Calculated properties

DFT (PBE) gives monoclinic Hf6SnSiO16 (C2/m, No. 12) a formation energy of -3.1 eV/atom.

MACE-MPA-0+D3(BJ) (machine-learned potential) predicts that cubic CaSn3S4 (Pm-3m, No. 221) has a formation energy of -1.0 eV/atom.

DFT (r2SCAN) predicts that TiNiGe2 (Pmn21) has a formation energy of -0.3 eV/atom.

RPBE predicts that rhombohedral Pb5SSe2Te2 (R3m, No. 160) (remark: doubtful: it includes the strain energy of another functional's geometry) has a formation energy of -0.4 eV/atom.

SCAN gives cubic Cd3PbSe4 (Pm-3m, No. 221) (remark: doubtful: it includes the strain energy of another functional's geometry) a formation energy of -0.5 eV/atom.

PBE+D3(BJ) predicts that triclinic Re3Te2Se2Br (P-1, No. 2) has a formation energy of -0.3 eV/atom.

r2SCAN+D3(BJ) gives hexagonal InGaS2 (P6_3mc, No. 186) (remark: doubtful: it includes the strain energy of another functional's geometry) a formation energy of -0.8 eV/atom.

DFT-LDA gives SnC3Si12 (I-4m2) a formation energy of 0.3 eV/atom.

revPBE gives rhombohedral In2GaAlSb4 (R3m, No. 160) (remark: doubtful: it includes the strain energy of another functional's geometry) a formation energy of -0.2 eV/atom.

r2SCAN+rVV10 predicts that Zr2TiN3 (I4/mmm) (remark: doubtful: it includes the strain energy of another functional's geometry) has a formation energy of -2.0 eV/atom.

DFT (r2SCAN) predicts that monoclinic Nb2O5 (Cm, No. 8) has a formation energy of -2.9 eV/atom. Measurements on Nb2O5 (phase not stated) find a formation enthalpy of -1901.6 kJ/mol, or -2.8155 eV/atom (298 K).

PW91 predicts that tetragonal ZrS (P4/nmm, No. 129) (remark: doubtful: it includes the strain energy of another functional's geometry) has a formation energy of -1.5 eV/atom.